{"compound": "ScCo2Ge2", "space_group": "I4/mmm", "method": "r²SCAN", "remark": "the magnetic order is undecided", "net moment [μB/atom]": 0.0}
{"compound": "B₂Co₃Lu", "space_group": "P6/mmm", "method": "r²SCAN", "net moment [μB/atom]": 0.0}
{"compound": "BF₄In", "space_group": "F-43m", "method": "HSE", "net moment [μB/atom]": 0.0}
{"compound": "CaBe2Si2", "space_group": "I4/mmm", "method": "r²SCAN", "net moment [μB/atom]": 0.0}
{"compound": "Ag₃ClTe", "space_group": "R3", "method": "r2SCAN+rVV10", "net moment [μB/atom]": 0.0}
{"compound": "As₂CuLi₅", "space_group": "P-6m2", "method": "r2SCAN+rVV10", "net moment [μB/atom]": 0.0}
{"compound": "NaO₈S₂Sc", "space_group": "C2/m", "method": "r²SCAN", "net moment [μB/atom]": 0.0}
{"compound": "LuScPd2", "space_group": "Fm-3m", "method": "GGA-PBEsol", "net moment [μB/atom]": 0.0}